Computed values

* GdPtSbO6 (P312): HSE06 calculated E_gap 4.1 eV
* HfGe (Pnma): r2SCAN CIELAB lightness 76, color coordinate a* 1, b* 4, CIELAB chroma C* 4
* monoclinic ZrPaSe4 (#12): HSE06 calculated Eg^dir 0.88 eV
* trigonal AlPtBiO6 (#163): r2SCAN bulk modulus B 159 GPa